Simulation summary

When FeN2Nd (P3_121, trigonal) is calculated with r²SCAN (remark: 4f moments left out), the net moment is 0.0 μB per atom.
We ran r²SCAN+rVV10 on FeRbTe2 (Cccm, orthorhombic) and found that its net moment is 0.0 μB per atom.